{"compound": "dangling O bond (O bonded to only one Si) near the amorphous SiO2/single-layer MoS2 interface", "system": "1.1 Å into the amorphous SiO2 from interface 2, total charge 0, reaction: O-H + H′2 → O-H′ + HH′", "method": "r2SCAN+rVV10 + harmonic transition-state theory", "remark": "one path at one site in one model; only H's modes are counted; no tunnelling; the same calculation in HSE06 missed its lab check", "H/D KIE for the forward step at 125 °C": 2.8, "H/D KIE for the forward step at 400 °C": 2.4, "reverse-rate isotope ratio, H over D, at T = 125 °C": 2.8, "reverse-rate isotope ratio, H over D, at T = 400 °C": 2.4}
{"compound": "reaction Ti(CH3CH(CH3)O)3* → TiO(CH3CH(CH3)O)2* + CH3CHCH3* on N/Ti-terminated TiN(100)", "method": "rev-vdW-DF2", "C-O bond length in the transition state (breaking bond) [Å]": 2.08, "rigid-slab imaginary frequency at the first-order saddle point, given as a positive number [cm^-1]": 377, "net Bader charge on the adsorbate in the activated complex [e]": -0.45, "ΔZPE‡ (forward) [eV]": -0.13}
{"compound": "bond scission of adsorbed CoH(PF3)3 that gives Co(PF3)3* and H* on cobalt (0001)", "method": "harmonic transition-state theory on optB88-vdW//rev-vdW-DF2", "remark": "the same calculation in rev-vdW-DF2 missed its lab check on barriers; a bond is so stretched that an adsorbate may be little more than its pieces; a ligand is bound by another atom than usual", "base-10 logarithm of the per-site reverse rate constant in s⁻¹ at 300 °C and unit coverages": 8.3}
{"compound": "elementary step MoI4* → MoI3* + I* on C2H5-covered Mo(110) with 3.6 preadsorbed C2H5 per nm²", "system": "cell cross-section 1.12 nm^2", "method": "harmonic transition-state theory on optB88-vdW//rev-vdW-DF2", "remark": "the same calculation in rev-vdW-DF2 missed its lab check on clean surfaces' barriers; an adsorbed state may be short-lived; it may split as it lands; the barrier may be too high, as the path starts above the reactants' lowest state; the saddle has no imaginary mode on a rigid slab; the layer rearranges into a higher form than its reference, and a lower one may exist; may be too fast, as any rise to the separated fragments isn't counted", "log10 of the rate constant of the forward reaction in s⁻¹ at 200 °C": 10.3, "log10 of the rate constant of the forward reaction in s⁻¹ at 300 °C": 10.7, "log10 of the rate constant of the forward reaction in s⁻¹ at 400 °C": 11.0}
{"compound": "Ti", "space_group": "P63/mmc", "system": "S migration by the interstitial mechanism, at the highest saddle for diffusion within the (001) plane, S next to 6 Ti, host Ti displaced off the lattice sites", "method": "DFT (r2SCAN)", "shortest sulfur-titanium distance [Å]": 2.24, "S–vacancy distance (vacancy on the nearest ideal Ti site) [Å]": 1.44, "S hop length [Å]": 1.68}
{"compound": "monoclinic ZrO2", "system": "(V_O + Ca_Zr) complex, charge +1, spin 1/2, on the O site with 3 Zr at a mean 2.09 Å, about C1 symmetry, nucleus: Zr with 7 O at 2.03 to 2.27 Å, 2.15 Å from the atom with the most spin", "method": "PBEsol on HSE06 geometries", "remark": "this charge is never the stable one; the isotropic part lacks core polarization", "axial hyperfine parameter b of ⁹¹Zr (defined by A∥ = a + 2b) [MHz]": 0.09}
{"compound": "diamond-cubic Ge", "space_group": "Fd-3m", "system": "vacancy of Ge next to interstitial F, at the measured lattice, charge -1, spin 1, about Cs symmetry, nucleus: Ge with 3 Ge at 2.45 to 2.50 Å and 1 F at 2.74 Å, with the most spin, mean of 2 alike", "method": "hybrid DFT (HSE06)", "remark": "the ground state is unsure; probably depends on the cell's size; the isotropic part lacks core polarization", "isotropic ⁷³Ge hyperfine constant [MHz]": -120, "⁷³Ge axial hyperfine parameter b (defined by A∥ = a + 2b) [MHz]": -7.37}
{"compound": "gaseous BH2(OMe)", "system": "name: methoxyborane", "method": "G0W0@ωB97X-D3(BJ)//ωB97X-D3(BJ)", "ionisation energy of occupied level 1, counted from the highest, degenerate levels grouped [eV]": 11.7, "ionisation energy of occupied level 2, counted from the highest, degenerate levels grouped [eV]": 12.3, "ionisation energy of occupied level 3, counted from the highest, degenerate levels grouped [eV]": 13.3, "ionisation energy of occupied level 4, counted from the highest, degenerate levels grouped [eV]": 15.3, "ionisation energy of occupied level 5, counted from the highest, degenerate levels grouped [eV]": 16.3, "ionisation energy of occupied level 6, counted from the highest, degenerate levels grouped [eV]": 16.5}